Computed values

We ran r2SCAN+rVV10 on AsTe3 (space group R-3m) and found that its permittivity at 633 nm (ε1) is -35 and its permittivity at 633 nm (ε2) is 4.4.